DFT results

At the r2SCAN+rVV10 level, SrLa2Se3 [P-3m1] shows an enthalpy of formation of -2.29 eV per atom.

At the r2SCAN level, Li2Ca5F12 [C2/m] shows a principal EFG component V_zz at the Li site of -0.068 ×10²¹ V/m², an asymmetry parameter of the electric field gradient at Li of 0.13, a Li quadrupolar coupling magnitude of 0.066 MHz and a highest zero-field quadrupole resonance frequency of the Li nuclei of 0.033 MHz.

At the r2SCAN level, SrZn2Sn2 [P4/nmm] shows a mass density of 6.22 g/cm³.

At the r2SCAN+U level, LiCuF3 [Cc] shows a mean net atomic charge of Li from Bader analysis of 0.92 e, a mean net atomic charge of Cu from Bader analysis of 1.44 e and a mean net atomic charge of F from Bader analysis of -0.79 e.

At the r2SCAN+U level, Fe4(PO4)3(OH)3 [C2/c] shows an energy above hull (E_hull) of 0.0 meV per atom and a mass density of 3.50 g/cm³.

According to r2SCAN, LuAlB4 [Cmmm] has a d_NN(B–B) of 1.71 Å, a minimum Al–B interatomic distance of 2.27 Å and a minimum Lu–B interatomic distance of 2.59 Å.

According to r2SCAN, ordered HfRhSb0.5As0.5 [Pm] has an electron band mass of 0.67 m_e.

According to r2SCAN+rVV10, Ca3Ag4Bi4 [Immm] has an abs. cross section per particle volume (small sphere in water, 400–700 nm) of 9.7 μm²/μm³ and an abs. cross section per particle volume (small sphere in water, 700–1350 nm) of 4.1 μm²/μm³.

According to r2SCAN, Zr3Rh4Sn [Pm] has a reflectance (λ = 450 nm) of 49 %, a reflectance (λ = 550 nm) of 52 %, a reflectance (λ = 633 nm) of 49 % and a reflectance (λ = 650 nm) of 50 %.

According to r2SCAN + SOC, LiHgI [Cmcm] has a spin splitting of the valence band of 0.00 meV, an α (VB spin splitting) of 0.00 eV Å, an energy separation of the spin-split conduction bands of 0.00 meV and a spin-splitting coefficient α_CB of 0.00 eV Å.

At the r2SCAN level, V4Mn5Al [P4/mmm] shows a plasma frequency of 4.09 eV, a Fermi velocity v_F (rms) of 4.19 ×10⁵ m/s, a resistivity–mean free path product (ρλ) of 15.2 ×10⁻¹⁶ Ω m², a smallest principal plasma frequency of 3.96 eV, a maximum plasma frequency of 4.16 eV and a figure of merit ρλ along the optimal transport axis of 13.9 ×10⁻¹⁶ Ω m².

At the r2SCAN level, YFe2 [I41/amd] shows a mean Bader atomic volume of yttrium of 15.3 Å³ and a mean Bader atomic volume of iron of 17.3 Å³.